Mo–Cl bond scission in MoCl* to give Mo* and Cl* on B-modified Mo(110) (23.2 B adatoms per nm²), supercell area of 1.12 nm² | harmonic transition-state theory on r2SCAN+rVV10//rev-vdW-DF2 (remark: the same calculation in rev-vdW-DF2 missed its lab check on clean surfaces' barriers) | log10 of the forward rate constant in s⁻¹ (200 °C) -9.4 | log10 of the forward rate constant in s⁻¹ (300 °C) -5.7 | log10 of the forward rate constant in s⁻¹ (400 °C) -3.0 | log10 of the backward rate constant in s⁻¹ (300 °C, per site at unit coverages) 8.3
reaction CF3C(O)2CHC(CF3)O* → hfac* + O* on Rh(211), hfac: hexafluoroacetylacetonate | harmonic transition-state theory on RPBE//rev-vdW-DF2 | log10 of the forward rate constant in s⁻¹ (200 °C) 13.0 | log10 of the forward rate constant in s⁻¹ (300 °C) 13.1 | log10 of the forward rate constant in s⁻¹ (400 °C) 13.1 | log10 of the backward rate constant in s⁻¹ (300 °C, per site at unit coverages) 2.4